MnFe2 [I4/mmm]; r2SCAN; highest magnetic moment on any atom 3.25 μB; saturation magnetisation μ_0M_s 0.00 T; Fermi-level spin polarization magnitude 0.0 %; E(lowest non-FM order) − E(FM) -31 meV per magnetic atom
Ti9In3H2 [R-3m]; r2SCAN; highest magnetic moment on any atom 0.04 μB; saturation magnetisation μ_0M_s 0.03 T; Fermi-level spin polarization magnitude 7 %
Sc7Ru6N2 [I4/mmm]; r²SCAN+rVV10 (remark: the magnetic order is undecided); highest magnetic moment on any atom 0.42 μB; saturation magnetisation μ_0M_s 0.00 T; Fermi-level spin polarization magnitude 0.0 %; E(lowest non-FM order) − E(FM) -1 meV per magnetic atom
A15 niobium-germanium [Pm-3n]; r2SCAN (remark: the magnetic order is undecided); highest magnetic moment on any atom 0.09 μB; saturation magnetisation μ_0M_s 0.09 T; Fermi-level spin polarization magnitude 9 %; E(lowest non-FM order) − E(FM) 1 meV per magnetic atom
Ti3H5Se8 [P-1]; r²SCAN+D4 (remark: the magnetic order is undecided); highest magnetic moment on any atom 0.26 μB; saturation magnetisation μ_0M_s 0.03 T; Fermi-level spin polarization magnitude 48 %; E(lowest non-FM order) − E(FM) 2 meV per magnetic atom
ThFe2Si2 [I4/mmm]; r2SCAN; highest magnetic moment on any atom 2.31 μB; saturation magnetisation μ_0M_s 0.00 T; Fermi-level spin polarization magnitude 0.0 %; E(lowest non-FM order) − E(FM) -43.4 meV per magnetic atom
Li4MnOF4 [I4/mmm]; r2SCAN; highest magnetic moment on any atom 4.05 μB; saturation magnetisation μ_0M_s 0.00 T; E(lowest non-FM order) − E(FM) -95 meV per magnetic atom
BaFeCoAs2 [I-4m2]; r2SCAN; highest magnetic moment on any atom 2.88 μB; saturation magnetisation μ_0M_s 0.00 T; Fermi-level spin polarization magnitude 0.0 %